First-principles data

r²SCAN run on amorphous InGaZnO4, Zn atom (bonded to 5 O; 3.82 Å from the defect) at interstitial H (charge -1; as H on metal; nearest metals In at 1.9 Å, In at 1.9 Å, Ga at 2.8 Å, Ga at 2.8 Å and Zn at 3.2 Å) (remark: such values missed their lab check; a learned potential made the glass; usually not the lowest form at this charge; includes a lasting rearrangement of the glass) finished: ⁶⁷Zn NMR quadrupolar coupling parameter C_Q = 18.5 MHz, quadrupolar asymmetry parameter η_Q = 0.24